Computed values

crystal	case	theory	remark	result
aqueous cleavage of the Si-H bond of SiH2(NH2)-H (a cluster model of hydrogen-rich nitride or polysilazane) by F⁻	3 extra explicit H2O, [etchant] = 1 M, associative pathway	ωB97M-V/SMD//B3LYP-D4	this method missed its lab check	Gibbs energy of the third intermediate relative to the separated reactants (adduct, 25 °C) 26.9 kJ/mol; Gibbs energy of the fourth transition state relative to the separated reactants (Si-H breaks, 25 °C) 63.8 kJ/mol; Gibbs energy of the fourth intermediate relative to the separated reactants (with the bond broken and a new group on the center, 25 °C) 33.7 kJ/mol; Gibbs energy of the fifth transition state relative to the separated reactants (2 H transfers, 25 °C) 41.7 kJ/mol; Gibbs energy of the product complex relative to the separated reactants (25 °C) -57.3 kJ/mol
the aqueous cleavage of the Si-N bond of SiF3-NHSiH3 (a cluster model of silicon nitride) by H3PO4	1 further explicit water, etchant at 1 mol/L, associative path	ωB97M-V/C-PCM//B3LYP-D4	this method missed its lab check	Gibbs energy of the third intermediate relative to the separated reactants (adduct, 25 °C) -26.1 kJ/mol; Gibbs energy of the fourth transition state relative to the separated reactants (Si-N breaks and 2 H transfers, 25 °C) 19.0 kJ/mol; Gibbs energy of the product complex relative to the separated reactants (25 °C) -52.9 kJ/mol
Si–O bond cleavage in SiF3-OAl(OH)2(H2O) (aluminum silicate cluster model) by H3PO4 in aqueous solution	3 extra explicit H2O, [etchant] = 1 M, associative pathway	ωB97M-V/C-PCM//B3LYP-D4	this method missed its lab check; includes the metal's uptake of water; the metal may hold too few waters; forms with a further bridge, which can be much lower, were left out	Gibbs energy of the third intermediate relative to the separated reactants (adduct, 25 °C) -16.9 kJ/mol; Gibbs energy of the fourth transition state relative to the separated reactants (H transfer, 25 °C) 1.6 kJ/mol; Gibbs energy of the fourth intermediate relative to the separated reactants (adduct, 25 °C) -19.4 kJ/mol; Gibbs energy of the fifth transition state relative to the separated reactants (Si-O breaks and H transfer, 25 °C) 19.5 kJ/mol; Gibbs energy of the product complex relative to the separated reactants (25 °C) -10.3 kJ/mol
aqueous-phase Si–N bond scission by F⁻/NH4⁺ in the SiN_x model cluster Si(NH2)2(OH)-N(SiH3)2	microsolvated by 3 additional H2O, c(preassociated etchant) = 1 mol/L, associative path	PBE0-D3(BJ)/SMD//B3LYP-D4	this method missed its lab check	Gibbs energy of the third intermediate relative to the separated reactants (adduct, 25 °C) -20.5 kJ/mol; Gibbs energy of the fourth transition state relative to the separated reactants (2 H transfers, 25 °C) 46.5 kJ/mol; Gibbs energy of the fourth intermediate relative to the separated reactants (adduct, 25 °C) 41.2 kJ/mol; Gibbs energy of the fifth transition state relative to the separated reactants (Si-N breaks, 25 °C) 42.5 kJ/mol; Gibbs energy of the product complex relative to the separated reactants (25 °C) -33.4 kJ/mol
the aqueous cleavage of the Si-O bond of SiF3-OHf(OH)3 (a cluster model of a silicate of Hf) by HF2⁻	3 further explicit waters, etchant at 1 mol/L, associative path	PBE0-D3(BJ)/SMD//B3LYP-D4	this method missed its lab check; includes the metal's uptake of water; the metal may hold too few waters; forms with a further bridge, which can be much lower, were left out	Gibbs energy of the third intermediate relative to the separated reactants (adduct, 25 °C) -67.4 kJ/mol; Gibbs energy of the fourth transition state relative to the separated reactants (Si-O breaks, 25 °C) -16.0 kJ/mol; Gibbs energy of the product complex relative to the separated reactants (25 °C) -58.9 kJ/mol